Computed values

| Crystal | Symmetry | Method | Energy above the convex hull [meV/atom] | Cohesive energy per atom [eV per atom] | Calculated density [g/cm3] |
|---|---|---|---|---|---|
| O3-NaRhO2 | #166 | r2SCAN meta-GGA | 0.0 | 4.40 | 6.11 |